Simulation summary

TaRuN2 (P321) was studied in HSEsol+SOC, where its volume equals 11 Å³ per atom.

Within r2SCAN+D3(BJ), SnZr2S2Se4 (C2) (in the unit cell of SnPt2S2Se4) (remark: without LO-TO splitting) is found to have a highest zone-center phonon frequency of 320 cm⁻¹.

Within r²SCAN, the Rb-Cu-Bi compound Rb2CuBi (Cmcm) is found to have a density of 4.829 g/cm³, a mean distance to the nearest neighbour of 3.091 Å, a lattice constant a of 11.28 Å, a lattice constant b of 7.939 Å, a lattice constant c of 6.812 Å and a mean distance from the Cu site to its 2 nearest neighbours of 2.573 Å.

CaAlGeH (P3m1) was studied in PBE0, where its volume equals 18 Å³ per atom.

FePtP (iron platinum phosphide) (P4/nmm) was studied in rev-vdW-DF2, where its density of states within about 0.2 eV of the Fermi level equals 0.895 states/eV per atom.

Within SevenNet-0+D3(BJ) (machine-learned potential), BaSr4N2S2 (C2/m) is found to have a shear modulus (Hill average) of 19.87 GPa, a Young's modulus (Hill average) of 51.80 GPa, a highest zone-centre vibration of the computed cell of 352.9 cm⁻¹, an energy of mixing from Sr5N2S2 and Ba5N2S2 in the C2/m structure of 5.353 meV/atom, a Poisson's ratio (Hill average) of 0.304 and a longitudinal speed of sound in a polycrystal of 4.119 km/s.

Within GGA-PBEsol, Rb2SeCl4I2 (I4/mmm) is found to have a mean electron effective mass of 0.28 electron masses.

Within GGA-PBEsol, GaB3N3P (R3m) is found to have a calculated band gap of 0.0 eV.

Within HSE, Ta2RuN (P-6m2) (remark: without LO-TO splitting) is found to have a highest zone-center phonon frequency of 539 cm⁻¹.

RbNa2P (rubidium sodium phosphide) (Pmmn) was studied in r²SCAN (remark: without LO-TO splitting), where its highest zone-center phonon frequency equals 232 cm⁻¹.

the Li-Nb-Cu compound LiNbCu4 (F-43m) was studied in HSE, where its calculated band gap equals 0.0 eV.

CoTeO (P4/nmm) was studied in OFR2, where its volume equals 17 Å³ per atom.